At the DFT-r2SCAN level, substitutional Pt on the Nb site in trigonal LN shows a minimum Pt–O interatomic distance in charge state -2 of 2.02 Å and a magnitude of the Pt displacement from its lattice site for defect charge -2 of 0.16 Å.